DFT results

When an O atom (of a hydroxyl; neighbours Ga at 1.92 Å (which has 4 O), Ga at 1.99 Å (5 O); H at 0.981 Å; 0.98 Å from the defect) at interstitial H (charge +1; as a hydroxyl; nearest metals Ga at 2.4 Å, Ga at 2.4 Å, Ga at 2.7 Å, Ga at 2.8 Å and Ga at 3.2 Å) in amorphous In-Ga-Zn oxide (In:Ga:Zn = 1:2:1) (1 eV broadening, energy scale calibrated to ZnO's measured peak) is calculated with LAK with a full core hole on r2SCAN geometries (remark: such values missed their lab check; a learned potential made the glass; includes a lasting rearrangement of the glass), the onset of the O K-edge absorption (where the cross-section reaches 0.25 Mb) is 534.21 eV, the centroid of the O K-edge absorption (over 528 to 548 eV) is 539.74 eV, the peak energy of the O K-edge absorption (1st of 2 peaks) is 536.9 eV and the peak energy of the O K-edge absorption (2nd of 2 peaks) is 538.9 eV.
We ran DFT (PBEsol) on monoclinic ZrO2, space group P21/c, doped with barium (3.12% of cation sites) and containing 1.56% compensating oxygen vacancies (film constrained in plane to the (001) net of the polar phase, biaxially strained by -2%, own lowest-energy orientation, alloy modeled by one Zr31BaO63 SQS) (remark: not checked against measurements) and found that its calculated band gap (counting any defect levels) is 3.6 eV.
We ran ωB97M-V//ωB97X-D3(BJ) on gas-phase cleavage of the parent ion C2F5⁺ into the fragment ion C2F4⁺ and atomic F (parent molecule: pentafluoroethyl radical) (remark: not checked against measurements) and found that its dissociation energy at 0 K is 3.74 eV.
We ran harmonic transition-state theory on RPBE//rev-vdW-DF2 on the reaction CH3CH(CH3)OH* → CH3CH(CH3)O* + H* on W(110) and found that its log10 of the forward rate constant in s⁻¹ (200 °C) is 9.4, its log10 of the forward rate constant in s⁻¹ (300 °C) is 10.0, its log10 of the forward rate constant in s⁻¹ (400 °C) is 10.4, its log10 of the backward rate constant in s⁻¹ (300 °C, per site at unit coverages) is -0.7 and its log10 of the reaction probability per collision from the gas (300 °C) is -4.8.